We ran rev-vdW-DF2 on the CH3CH(C)OH adsorbate on Co(0001) and found that its shortest adsorbate-to-substrate C–Co bond distance is 1.87 Å, its longest C-C bond length in the adsorbate is 1.52 Å, its maximum C-H bond length within the adsorbate is 1.11 Å, its C-O bond length of the adsorbed species is 1.43 Å and its O-H bond length of the adsorbed species is 0.98 Å.

When Co2(CO)8 adsorbed on bare CoSi2(111), ending in a Si-Co-Si trilayer (coverage 0.91 per nm², intact) is calculated with vdW-DF2 (remark: at best metastable, as a reacted form is lower in r2SCAN+rVV10), the shortest C(adsorbate)-Co(surface) bond length is 1.90 Å.

When EtCp adsorbed on Al/Co-terminated CoAl(110) is calculated with rev-vdW-DF2, the shortest adsorbate-to-substrate C–Co bond distance is 2.05 Å, the shortest adsorbate-to-substrate C–Al bond distance is 2.38 Å and the longest C-C bond length in the adsorbate is 1.53 Å.

When C2H4/CoSi(100) with mixed Co/Si termination is calculated with rev-vdW-DF2, the shortest adsorbate-to-substrate C–Co bond distance is 2.05 Å, the C-H bond length of the adsorbed species is 1.09 Å and the d_C–C of the adsorbed species is 1.42 Å.